r2SCAN gives Mg$_2$PdPt (I4/mmm, #139) a heat of formation of -0.83 eV atom⁻¹.
phonons alone in PBEsol, at 300 K predicts that YPt$_3$P (P4mm, #99) has an electron MFP at 300 K of 5.9 nm.
HSE06 gives indium fluoride (R$\bar{3}$c, #167) a calculated direct band gap of 6.51 eV. Experiment gives InF3 (R-3c) a band gap of 8.2 eV.
r2SCAN gives Cs2PtP2 (Cmcm) a V/N of 32.3 Å³ per atom.
HSE06 gives CsInTe2 (I-4m2) a calculated direct band gap of 1.57 eV.
r²SCAN+rVV10 gives Sr$_2$AgPH$_2$ (P6$_3$/mmc, #194) a density ρ of 4.33 g/cm^3 and a cohesion energy of 3.29 eV atom⁻¹.
r²SCAN+rVV10 gives NaScIn$_2$F$_6$ (Fm$\bar{3}$m, #225) a total magnetic moment per atom of 0.00 μB per atom.
the Bethe-Salpeter equation (on r²SCAN's bands) predicts that Li2Mg4O5 (P-3m1) has a BSE binding energy of the lowest singlet exciton of 0.598 eV, an energy offset ΔE of the lowest optically bright exciton from the lowest singlet state of 0.000 meV, a total oscillator strength of the first bright excitonic transition of 3.14 per nm³, a f$_{osc}$ (first bright exciton, optimal polarization) of 9.4 per nm³ and a singlet–triplet energy gap ΔE$_{ST}$ of 129.5 meV.
r2SCAN predicts that Li$_2$InSn$_2$ (I4/mmm, #139) has a hyperbolic bandwidth of 0.00 eV, a chroma C* of 4, a L* value of 95, an a* (redness/greenness) of 0.00, a CIE 1976 colour parameter b* of 4 and a lowest plasma energy E$_p$ over electric-field directions of 5.89 eV.
r²SCAN+D4 gives Bi$_2$AlSe$_4$Br (C2/m, #12) an electron density-of-states effective mass of 0.57 m₀, a minimum energy separation to the next conduction band for states near the CBM of 0.59 eV, a m*$_e$ along the lightest axis of 0.21 m₀, a m*$_e$ along the heaviest axis of 0.67 m₀, a CB to CB+1 separation ΔE at the CBM k-point of 0.78 eV and a hole density-of-states effective mass of 0.86 m₀.
r2SCAN gives BaTaO$_3$ (Pm$\bar{3}$m, #221) a logarithmically averaged phonon energy ħω_log of 33.9 meV and a λ$_{ep}$⟨(ħω)²⟩ with the r²SCAN functional of 478 meV².
r²SCAN, static, by perturbation theory gives Li$_5$TaS$_4$Br$_2$ (Amm2, #38) a maximum static SHG coefficient for parallel polarizations of 10.45 pm/V and a powder average of the second-order non-linear coefficient d at zero frequency of 6.06 pm/V.
r²SCAN+rVV10 gives LiLaPo$_2$ (R$\bar{3}$m, #166) a V/N of 33.5 Å³ per atom.
r2SCAN predicts that Ir4CdB3 (Pmmm) has an rms Fermi velocity of 6.81 10⁵ m/s.
PBEsol gives LiZr$_2$TcIn$_2$ (P4/mmm, #123) a total magnetic moment per atom of 0.00 μB per atom.
Boltzmann equation in PBEsol predicts that PtGeS (P2$_1$3, #198) (temperature: 300) has a PBEsol mean lattice thermal conductivity κ$_L$ at 300 K of 27.2 W/(m K).
r²SCAN+D4 gives ordered ZnSiAs$_{1.5}$P$_{0.5}$ (Fmm2, #42) a density ρ of 4.48 g/cm^3 and an energy relative to the most stable decomposition products of 49 meV per atom.
r2SCAN gives Ca$_2$TiO$_4$ (I4/mmm, #139) a m$_e$* of 0.65 m₀.
r2SCAN predicts that K2GeCl6 (P63mc) has a V/N of 26.2 Å³ per atom.
r2SCAN gives CaGaAsF (R$\bar{3}$m, #166) a calculated energy band gap of 1.69 eV.
r²SCAN+rVV10 predicts that MgNbC2O5 (C2/m) has a lowest optic-mode frequency ω$_{opt}$,min of 22 1/cm, a maximum phonon frequency ω$_{max}$ at Γ (with NAC) of 1854 1/cm, a total width Δω of the hyperbolic spectral ranges of 739 1/cm and an ω$_{min}$ of the polar optical modes of 70 1/cm.
HSE06 predicts that NeCs2PdI6 (Fm-3m, cubic) has a calculated direct band gap of 1.01 eV.
HSE06 predicts that BeSnF4 (Pbcn) has a calculated energy band gap of 4.91 eV.
r2SCAN gives lithium lutetium fluoride (I4/mcm, #140) an elastic shear modulus of 35 GPa and a Young's modulus of 92 GPa.
r2SCAN predicts that Li$_{15}$Cu$_8$Si$_8$ (R$\bar{3}$m, #166) has a lowest plasma energy E$_p$ over electric-field directions of 4.63 eV, an integrated solar absorptance A$_{sol}$ of an optically flat surface of 31 %, a plasmonic figure of merit −ε′/ε″ at 532 nm of 0.00, an optical reflectance for 532 nm light of 5 %, a daylight transmittance at a film thickness of 10 nm of 86 % and a reflectivity difference ΔR between polarisations at λ = 532 nm of 0 points.
PBEsol, on the structure from HSE06 gives Na2TiTeO6 (R3) an optical dielectric constant ε$_∞$ (PBEsol) of 3.79.
r2SCAN predicts that magnesium chloride fluoride (P4/nmm, #129) has a total magnetic moment per atom of 0.00 μB per atom.
r²SCAN+rVV10 gives InTeBr (Pnnm, #58) a hole effective mass in the heaviest direction of 1.68 m₀, an energy separation to the next band at the valence band maximum of 0.19 eV, a minimum energy separation to the next conduction band for states near the CBM of 0.46 eV, a minimum splitting between the top two valence bands near the VBM of 0.00 eV and an average in-plane electron effective mass of 0.21 m₀.
r²SCAN+rVV10 predicts that ordered Ba$_{0.5}$Sr$_{0.5}$ThN$_2$ (R$\bar{3}$m, #166) has a frequency of the softest optical mode at the Brillouin-zone center of -24 1/cm and a maximum phonon frequency ω$_{max}$ at Γ (with NAC) of 507 1/cm.
LDA gives BaBe$_2$Cl$_6$ (C2, #5) an absorption length at 30.4 nm (TDDFT) of 159.2 nm, an absorption length at 58.4 nm (TDDFT) of 7.9 nm, a TDDFT reflectance at 30.4 nm of 0.49 %, a TDDFT reflectance at 58.4 nm of 15.6 % and a 1/e absorption depth at 30.4 nm normalised to that at 58.4 nm of 20.3.
r2SCAN predicts that ZrRu$_3$C (Pm$\bar{3}$m, #221) has a V/N of 13.5 Å³ per atom.
r2SCAN predicts that V$_2$CN (P6$_3$/mmc, #194) has a heat of formation of -0.91 eV atom⁻¹.